DFT results

HSE06 on r²SCAN geometries (VASP) predicts that an interstitial helium atom at a (0001) single Shockley fault (1SSF) with (3,1) stacking in carborundum (SiC) (space group #186) (4H polytype, Zhdanov numbers counted towards the Si face, charge 0, relative to its lowest site in the bulk) (remark: not checked against measurements) has a site energy (0.3 Å from the fault's middle towards the anion face, beside 4 Si) of 0.575 eV and a site energy (2.4 Å from the fault's middle towards the cation face, beside 3 Si and 3 C) of -0.007 eV. HSE06 on r²SCAN geometries (VASP) gives germanium on a gallium site at a coherent twin boundary (CTB) on (111) in gallium monophosphide (GaP) (space group #216) (a rotation twin, charge +1, relative to its site in the bulk on the polar fault's lower-energy side) (remark: not checked against measurements; uncertain by about 0.005 eV from the potential step across the fault) a site energy (1.2 Å from the fault's middle towards the anion face, in hexagonal stacking) of 0.006 eV and a site energy (2.0 Å from the fault's middle towards the cation face, in cubic stacking) of -0.005 eV.